Calculated properties

Q: What does r2SCAN meta-GGA give for an O atom (bonded to 2 In and 1 Ga; to 3 In and 1 Ga without the defect; 2.46 Å from the defect) at an O vacancy (charge +2; the missing O was bonded to 4 In; nearest metals In at 2.3 Å, In at 2.3 Å, In at 2.6 Å, In at 2.6 Å and In at 3.3 Å) in non-crystalline In–Ga–Zn oxide with [In]:[Ga]:[Zn] = 4:2:3 (remark: such values missed their lab check; a learned potential made the glass; the sign means little, as η is near 1)?
A: The ¹⁷O quadrupolar coupling constant C_Q is 4.18 MHz and the η_Q is 0.92.

Task: estimate the r2SCAN meta-GGA result for an O atom (bonded to 4 In; 3.18 Å from the defect) at interstitial H (charge +1; as a hydroxyl; nearest metals In at 2.5 Å, In at 2.6 Å, In at 2.8 Å, In at 2.9 Å and In at 2.9 Å) in a-In-Ga-O (cation ratio In:Ga = 3:1) (remark: such values missed their lab check; a learned potential made the glass).
Answer: ¹⁷O quadrupolar coupling constant C_Q -2.55 MHz and η_Q 0.56

Q: What does LAK on r²SCAN geometries give for an O atom (bonded to 3 In and 1 Zn; 3.04 Å from the defect) at an O vacancy holding two H (charge 0; as two H on metals; the missing O was bonded to 2 In and 1 Zn; nearest metals In at 2.0 Å, In at 2.4 Å, Zn at 3.2 Å, Ga at 3.3 Å and Ga at 3.6 Å) in a-InGaZnO4 (remark: such values missed their lab check; a learned potential made the glass)?
A: The ¹⁷O quadrupolar coupling constant C_Q is -1.29 MHz.

Q: What does LAK on r²SCAN geometries give for an O atom (neighbours Ga at 1.83 Å (which has 4 O), Ga at 1.86 Å (4 O), Ga at 1.94 Å (3 O); 3.0 Å from the defect) at an O vacancy (charge 0; the missing O was bonded to 1 In and 2 Ga; nearest metals Ga at 1.6 Å, Ga at 1.7 Å, In at 2.2 Å, In at 3.3 Å and Ga at 3.5 Å) in a-In-Ga-O (cation ratio In:Ga = 1:2) (remark: such values missed their lab check; a learned potential made the glass)?
A: The ¹⁷O quadrupolar coupling constant C_Q is 5.63 MHz and the η_Q is 0.43.

Task: estimate the r2SCAN meta-GGA result for an O atom (bonded to 2 Ga and 2 Zn; 2.51 Å from the defect) at an O vacancy (charge +2; the missing O was bonded to 1 Ga and 2 Zn; nearest metals Zn at 1.9 Å, Ga at 2.4 Å, Zn at 2.5 Å, Ga at 2.8 Å and Zn at 3.6 Å) in amorphous In-Ga-Zn oxide (In:Ga:Zn = 1:3:6) (remark: such values missed their lab check; a learned potential made the glass).
Answer: ¹⁷O quadrupolar coupling constant C_Q 2.37 MHz and η_Q 0.56

Task: estimate the LAK on r²SCAN geometries result for an O atom (bonded to 3 In and 1 Zn; 3.65 Å from the defect) at an O vacancy holding two H (charge +2; as one H on metal and a hydroxyl; the missing O was bonded to 2 In, 1 Ga and 1 Zn; nearest metals Ga at 1.8 Å, In at 2.2 Å, Zn at 2.5 Å, In at 2.5 Å and In at 3.6 Å) in non-crystalline In–Ga–Zn oxide with [In]:[Ga]:[Zn] = 2:3:1 (remark: such values missed their lab check; a learned potential made the glass).
Answer: ¹⁷O quadrupolar coupling constant C_Q -2.08 MHz

Task: estimate the LAK on r²SCAN geometries result for an O atom (bonded to 2 In and 1 Ga; 3.64 Å from the defect) at interstitial H (charge -1; as H on metal; nearest metals Ga at 1.5 Å, Zn at 1.7 Å, Ga at 2.9 Å, Ga at 3.3 Å and Ga at 3.4 Å) in amorphous In-Ga-Zn oxide (In:Ga:Zn = 1:4:1) (remark: such values missed their lab check; a learned potential made the glass; usually not the lowest form at this charge).
Answer: ¹⁷O quadrupolar coupling constant C_Q 4.30 MHz

Q: What does HSE06 on r²SCAN geometries give for an O atom (bonded to 1 In, 1 Ga and 2 Zn; 3.08 Å from the defect) at an O vacancy holding one H (charge -1; as H on metal; the missing O was bonded to 1 In and 3 Zn; nearest metals Zn at 1.6 Å, Zn at 1.8 Å, In at 2.0 Å, Zn at 2.2 Å and Zn at 3.1 Å) in non-crystalline In–Ga–Zn oxide with [In]:[Ga]:[Zn] = 5:1:6 (remark: such values missed their lab check; a learned potential made the glass; it may ionize in a larger cell; metals trap two of the electrons, and in HSE06 such forms are almost never as stable as charge +1)?
A: The ¹⁷O quadrupolar coupling constant C_Q is -3.91 MHz.

Q: What does LAK on r²SCAN geometries give for an O atom (bonded to 3 In; to 4 In without the defect; 2.24 Å from the defect) at an O vacancy (charge 0; the missing O was bonded to 3 In and 1 Ga; nearest metals In at 1.5 Å, In at 1.9 Å, Ga at 2.4 Å, In at 2.8 Å and Zn at 3.2 Å) in non-crystalline In–Ga–Zn oxide with [In]:[Ga]:[Zn] = 2:1:1 (remark: such values missed their lab check; a learned potential made the glass; includes a lasting rearrangement of the glass)?
A: The ¹⁷O quadrupolar coupling constant C_Q is 3.78 MHz.

Task: estimate the LAK on r²SCAN geometries result for an O atom (bonded to 2 In and 1 Ga; 3.22 Å from the defect) at interstitial H (charge +1; as a hydroxyl; nearest metals In at 2.5 Å, In at 2.7 Å, Zn at 2.7 Å, In at 2.9 Å and In at 3.1 Å) in amorphous In-Ga-Zn oxide (In:Ga:Zn = 10:1:1) (remark: such values missed their lab check; a learned potential made the glass).
Answer: ¹⁷O quadrupolar coupling constant C_Q 4.17 MHz

Task: estimate the HSE06 on r²SCAN geometries result for an O atom (bonded to 3 In and 1 Zn at 2.10 to 2.14 Å) in non-crystalline In–Ga–Zn oxide with [In]:[Ga]:[Zn] = 5:1:3 (defect-free quenched configuration #4) (remark: such values missed their lab check; a learned potential made the glass).
Answer: ¹⁷O quadrupolar coupling constant C_Q -3.15 MHz

Q: What does HSE06 on r²SCAN geometries give for an O atom (bonded to 4 In; 3.64 Å from the defect) at interstitial H (charge +1; as a hydroxyl; nearest metals In at 2.4 Å, In at 2.6 Å, In at 2.8 Å, In at 2.9 Å and In at 3.4 Å) in non-crystalline In–Ga–Zn oxide with [In]:[Ga]:[Zn] = 3:1:2 (remark: such values missed their lab check; a learned potential made the glass)?
A: The ¹⁷O quadrupolar coupling constant C_Q is -2.53 MHz.

Q: What does r2SCAN meta-GGA give for an O atom (bonded to 3 Ga; 3.60 Å from the defect) at an O vacancy holding two H (charge +2; as one H on metal and a hydroxyl; the missing O was bonded to 3 Ga; nearest metals Ga at 1.8 Å, Ga at 1.8 Å, Ga at 2.6 Å, Ga at 3.1 Å and Ga at 3.5 Å) in a-Ga2O3 (remark: such values missed their lab check; a learned potential made the glass)?
A: The ¹⁷O quadrupolar coupling constant C_Q is 6.01 MHz and the η_Q is 0.24.

Task: estimate the LAK on r²SCAN geometries result for an O atom (bonded to 1 In and 3 Zn at 1.96 to 2.12 Å) in a-In-Zn-O (cation ratio In:Zn = 1:3) (defect-free quenched configuration #4) (remark: such values missed their lab check; a learned potential made the glass).
Answer: ¹⁷O quadrupolar coupling constant C_Q -2.79 MHz

Q: What does r2SCAN meta-GGA give for an O atom (bonded to 3 In; to 3 In and 1 Zn without the defect; 2.27 Å from the defect) at interstitial H (charge -1; as a hydroxyl; nearest metals In at 2.7 Å, In at 2.7 Å, In at 2.9 Å, In at 3.1 Å and Zn at 3.1 Å) in a-In-Zn-O (cation ratio In:Zn = 1:1) (remark: such values missed their lab check; a learned potential made the glass; it may ionize in a larger cell; metals trap two of the electrons, and in HSE06 such forms are almost never as stable as charge +1; includes a lasting rearrangement of the glass)?
A: The ¹⁷O quadrupolar coupling constant C_Q is 5.13 MHz and the η_Q is 0.67.

Q: What does LAK on r²SCAN geometries give for an O atom (bonded to 2 Ga and 1 Zn at 1.80 to 1.93 Å) in a-Ga-Zn-O (cation ratio Ga:Zn = 1:1) (defect-free quenched configuration #1) (remark: such values missed their lab check; a learned potential made the glass)?
A: The ¹⁷O quadrupolar coupling constant C_Q is 5.23 MHz.

Task: estimate the LAK on r²SCAN geometries result for an O atom (bonded to 2 Ga and 1 Zn; 3.08 Å from the defect) at an O vacancy holding one H (charge +1; as H on metal; the missing O was bonded to 2 Ga and 1 Zn; nearest metals Ga at 1.7 Å, Zn at 2.9 Å, Ga at 3.0 Å, Zn at 3.4 Å and Zn at 3.4 Å) in a-Ga-Zn-O (cation ratio Ga:Zn = 1:2) (remark: such values missed their lab check; a learned potential made the glass).
Answer: ¹⁷O quadrupolar coupling constant C_Q -3.36 MHz

Task: estimate the r2SCAN meta-GGA result for an O atom (bonded to 2 In, 1 Ga and 1 Zn; 3.61 Å from the defect) at interstitial H (charge -1; as a hydroxyl; nearest metals Zn at 2.3 Å, Zn at 2.4 Å, Ga at 2.7 Å, Zn at 2.7 Å and Ga at 2.7 Å) in non-crystalline In–Ga–Zn oxide with [In]:[Ga]:[Zn] = 2:2:1 (remark: such values missed their lab check; a learned potential made the glass; the structure isn't a minimum in HSE06; metals trap two of the electrons, and in HSE06 such forms are almost never as stable as charge +1).
Answer: ¹⁷O quadrupolar coupling constant C_Q -1.84 MHz and η_Q 0.44

Q: What does HSE06 on r²SCAN geometries give for an O atom (bonded to 2 In and 1 Zn; 2.84 Å from the defect) at an O vacancy (charge +2; the missing O was bonded to 2 In and 2 Zn; nearest metals In at 2.0 Å, Zn at 2.3 Å, Zn at 2.3 Å, In at 3.0 Å and Zn at 3.4 Å) in amorphous In-Ga-Zn oxide (In:Ga:Zn = 3:1:1) (remark: such values missed their lab check; a learned potential made the glass; includes a lasting rearrangement of the glass)?
A: The ¹⁷O quadrupolar coupling constant C_Q is 4.34 MHz.

Task: estimate the r2SCAN meta-GGA result for an O atom (bonded to 3 In and 1 Ga; 2.59 Å from the defect) at interstitial H (charge -1; as a hydroxyl; nearest metals Ga at 2.3 Å, In at 2.5 Å, In at 2.7 Å, In at 2.7 Å and In at 2.9 Å) in a-In-Ga-O (cation ratio In:Ga = 1:1) (remark: such values missed their lab check; a learned potential made the glass; metals trap two of the electrons, and in HSE06 such forms are almost never as stable as charge +1).
Answer: ¹⁷O quadrupolar coupling constant C_Q 4.67 MHz and η_Q 0.41